Crystal	Symmetry	Case	Functional	Remark	Result
β-ZrF4(100)	-	ligand transfer F* + AlCl(CH3)2 → Cl* + AlF(CH3)2, which hands Cl to a top Zr atom (originally bonded to 6 F; already with 1 Cl in place of as many F), 1.54 nm² cell	RPBE//r2SCAN+rVV10	r2SCAN+rVV10 missed its lab check on barriers; a higher saddle may lie on the way; a lower path may exist	activation barrier (from the adsorbed state) 0.71 eV; transition-state energy (relative to the separated reactants) 0.37 eV; reverse barrier (from the adsorbed products) 0.49 eV; overall barrier (largest rise from any state to a later one, desorption included) 1.11 eV
3C-SiC (space group F-43m) doped with 1.5×10²¹ cm⁻³ P occupying 3.12% of the C sites	-	host at its undoped r2SCAN lattice constants, with an ordered array of neutral impurities	DFT-r2SCAN	not checked against measurements	mean linear lattice strain if the cell were freed 0.587 %; linear lattice strain per dopant density 3.88 Å³; calculated change in the band gap from the dopants' lattice strain alone 0.011 eV
ferroelectric lithium tantalate	R3c, no. 161	$\mathrm{Mg_{Li}}$ defect	r2SCAN with HSE06 band edges	a further charge may be stable; this method missed its lab check	highest stable charge 1 e; lowest stable charge 0.00 e
gaseous HfCpMe2	-	name: (cyclopentadienyl)dimethylhafnium	r2SCAN-D4//ωB97X-D3(BJ)	not checked against measurements	vertical ionization energy 6.31 eV; adiabatic ionization energy 5.96 eV; vertical electron affinity 0.16 eV; adiabatic electron affinity 0.25 eV; anion vertical detachment energy 0.29 eV
wurtzite GaN doped with 33.3% In on the cation sites	-	(0001) film, equibiaxial strain -2%, one SQS realization (Ga$_{32}$In$_{16}$N$_{48}$), single polarization domain	DFT (LDA)	the same calculation in r2SCAN+rVV10 missed its lab check	piezoelectric constant d33,f of a clamped film (along its normal) 1.97 pm/V
wurtzite GaN doped with 33.3% Sc on the cation sites	-	biaxially strained (-1%) (0001) film, single Ga$_{32}$Sc$_{16}$N$_{48}$ SQS, coherent polarization reversal through the layered hexagonal phase	DFT (LDA)	not checked against measurements	switching barrier 372.1 meV per formula unit; energy of the reversed state relative to the start, with the dopants left in place 0.6 meV per formula unit
cubic diamond (carbon)	-	($\mathrm{V_{C}}$–$\mathrm{V_{C}}$) defect complex, charge +1, spin 1/2, about Cs symmetry, nucleus: C with 4 C at 1.54 to 1.56 Å, 2.43 Å from the atom with the most spin, mean of 2 alike, the higher in isotropic coupling's size of 2 such	r2SCAN on HSE06 geometries	may be spin-contaminated; in a test radical the isotropic part was over 25% off the all-electron value	isotropic ¹³C hyperfine coupling a 23.1 MHz; axial ¹³C hyperfine coupling b (A∥ = a + 2b) 3.00 MHz
bare Cu(111)	-	ordered monolayer of the amine C10H6F17N (R-NH2 → RNH2*, R = 1H,1H,2H,2H-perfluorodecyl), 3.04 molecules per nm², 1 per cell	rev-vdW-DF2	not checked against measurements	reaction energy per molecule (from the uncoated surface and the gas, negative if favourable) -1.37 eV; reaction energy per area (from the uncoated surface and the gas, negative if favourable) -4.2 eV/nm²; work function of the uncoated surface 5.06 eV
Rh(CH$_2$CHCH$_2$)$_3$(ads) → Rh(CH$_2$CHCH$_2$)$_2$(CH$_2$CHCH)(ads) + H(ads) on Rh(111) at a NH precoverage of 5.7 nm⁻²	-	cell cross-section 1.57 nm^2	optB88-vdW//rev-vdW-DF2	the same calculation in rev-vdW-DF2 missed its lab check on clean surfaces' barriers; the barrier may be too low, as DFT didn't follow the whole path; DFT didn't follow the whole path	activation barrier from the adsorbed reactant 1.06 eV
V_O near the a-HfO$_2$/1L-WS$_2$ interface	-	a-HfO$_2$, distance to interface 1: 1.1 Å, site coordination: 2 Hf, E$_F$ = E$_{VBM}$(ML WS$_2$), reference: O$_2$ molecule	HSE06+D3(BJ)	one site in one model; the defect moves or rebonds away from this site; a lower structure may be missing; not checked against measurements	formation energy (charge +2) 0.01 eV
a (100) superlattice of rutile TiO2 and HfO2	-	3 and 1 cation planes in turn, stress-free, space group P2, the ideal rutile cell's axes	PBEsol on r2SCAN+rVV10 geometries	not checked against measurements	mean Born effective charge of O along a -3.00 e; mean Born effective charge of O along b -3.02 e; mean Born effective charge of O along c -3.42 e
AlH(CH$_3$)$_2$Cl* → Al(CH$_3$)$_2$Cl* + H* on Al/Rh-terminated RhAl(110)	-	-	harmonic transition-state theory on r2SCAN+rVV10//rev-vdW-DF2	the same calculation in rev-vdW-DF2 missed its lab check on barriers	log10 of the backward rate constant in s⁻¹ (300 °C, per site at unit coverages) 13.1
cubic Os$_3$Sn$_7$	Im-3m, no. 229	at the r2SCAN equilibrium geometry	PBEsol + Boltzmann transport with a constant relaxation time	the same calculation in r2SCAN missed its lab check on Hall coefficients for a constant mean free path	ordinary weak-field Hall coefficient at 295 K (negative if electron-like) 10.0 ×10⁻¹⁰ m³/C
AlClI$_2$* → AlI$_2$* + Cl* on Al/Ni-terminated NiAl(110)	-	-	harmonic transition-state theory on RPBE//rev-vdW-DF2	a pose with a barely broken bond is lower	log10 of the forward rate constant in s⁻¹ (200 °C) 8.4; log10 of the forward rate constant in s⁻¹ (300 °C) 9.2; log10 of the forward rate constant in s⁻¹ (400 °C) 9.7
monoclinic Bi$_2$Ir	P2$_1$/c, no. 14	r2SCAN-relaxed structure, b < a < c	DFT-r2SCAN	without dispersion, so weakly bound layers or chains may lie too far apart	product ρλ of resistivity and mean free path (constant mean free path, from the conductivity's mean over directions) 147 ×10⁻¹⁶ Ω m²
Si(111), with one CH3 on each top Si atom	-	recoil ejection of H from the surface, primary knock-on atom H in the topmost position, 1 H–C bond to the slab, directed along the normal toward vacuum, 1.15 nm² cell, 0 K	DFT-r2SCAN	this method missed its lab check on differences between elements' cohesive energies	frozen-atom removal energy (to take neutral H far away with every atom frozen) 4.62 eV